DFT results

Q: What does LDA give for Ga3Al2N2Sb2P [#8] (remark: doubtful: it includes the strain energy of another functional's geometry)?
A: The mixing energy relative to Ga3Al2N2P3 and Ga3Al2N2Sb3 in the Cm structure is 33.37 meV atom⁻¹.